Within MGGAC, Xe (space group Im-3m) (at 1.5 GPa) is found to have a computed electronic band gap of 8.26 eV. Experiment gives Xe (solid, Fm-3m) at ambient pressure a band gap of 9.28 eV (exciton absorption spectrum). rhombohedral Fe3 Sn2 (space group R-3m) (uniaxial [0001] strain of +3%) was studied in TASK, where its computed electronic band gap equals 0.00 eV. orthorhombic Al2 Ta3 Zr1 (space group Fmm2) was studied in r²SCAN, where its computed electronic band gap equals 0.00 eV. Within SCAN, orthorhombic carbon dioxide (CO2) (space group Pnma) (Pnma starting geometry) is found to have a computed electronic band gap of 7.18 eV. Within HSEsol, triclinic C18H4F4N4S4 (space group P-1) (pressurized to 2 GPa) is found to have a computed electronic band gap of 1.72 eV. Within HSE06, monoclinic calcium tellurite (CaTeO3) (space group P2_1/c) is found to have a computed electronic band gap of 4.66 eV. Cd2Mg2SeTe3 (space group P3m1) was studied in HSE06, where its computed electronic band gap equals 2.04 eV. Kr (space group Fm-3m) was studied in B3PW91, where its computed electronic band gap equals 9.22 eV. In the lab, Kr (solid, Fm-3m) shows a band gap of 11.7 eV (from Wannier series limit, n=2 and 3 lines, optical exciton series).